Calculated properties

When orthorhombic CoHfNiZr [Amm2] is calculated with PBEsol, the lowest optical phonon at the zone centre (negative if imaginary) is 110.3 cm⁻¹.
When GaSbSe [Pm] is calculated with PET-OMAD-S+D3(BJ) (machine-learned potential), the highest zone-centre vibration of the computed cell is 270.5 cm⁻¹.
We ran GAM on InGaYP3 [P63mc] and found that its mean electron effective mass is 0.13 electron masses.
When hexagonal AlPd3 [P63/mmc] is calculated with LDA (remark: doubtful: it includes the strain energy of another functional's geometry), the formation energy is -0.62 eV per atom.
We ran mTASK on tetragonal AcNaPb2S4 [I4/mmm] and found that its hole mass (harmonic mean over directions) is 0.191 m_e.
We ran r2SCAN on AlAsO4 [I41/amd] (remark: without LO-TO splitting) and found that its highest zone-center phonon frequency is 954 cm⁻¹.
We ran r2SCAN+D3(BJ) on trigonal PdPtSTe3 [P3m1] and found that its formation energy is -0.36 eV per atom.
We ran HSE06 on hexagonal AgAs2Ba2Li [P-6m2] and found that its volume is 27.5 Å³ per atom.
When In4SbBi3 [P-43m] is calculated with PET-OMat-S (machine-learned potential) (remark: without LO-TO splitting), the highest zone-center phonon frequency is 145 cm⁻¹.
When GaPO4 [I-4] is calculated with HSE06, the formation energy is -2.31 eV per atom. In the lab, GaPO4 (trigonal, P3121) shows a formation enthalpy of -1413 kJ/mol.
We ran r2SCAN+D3(BJ)-ATM on cubic InNbO6Sr2 [Fm-3m] and found that its static dielectric constant is 103.8. Experimentally, InNbO6Sr2 (phase not stated) has a static permittivity of 26 (ceramic, microwave frequency).
When trigonal FK2O2Rh [P-3m1] is calculated with r2SCAN (remark: doubtful), the mean electron effective mass is 4.19 electron masses.
We ran PBEsol on SrZrO3 [R3c] and found that its density is 5.486 g/cm³, its mean distance to the nearest neighbour is 2.167 Å, its lattice constant a is 5.809 Å, its lattice constant c is 14.10 Å and its mean distance from the Sr site to its 6 nearest neighbours is 2.697 Å. In experiments on SrZrO3 (Pnma), the density is 5.48 g/cm³.
We ran HSE06 on orthorhombic S2Si [Pna21] ((001) in-plane biaxial strain of -0.75%) and found that its theoretical band gap is 4.21 eV.
When monoclinic Cl4LaSe4Th [C2] is calculated with r2SCAN+D3(BJ), the mean distance from Th to its 8 nearest neighbours is 2.888 Å and the mean distance from La to its 8 nearest neighbours is 2.977 Å.
We ran r2SCAN on monoclinic O9PbTi4 [C2] (cell parameters taken from PbGe4O9) and found that its lowest optical phonon at the zone centre (negative if imaginary) is -31.19 cm⁻¹.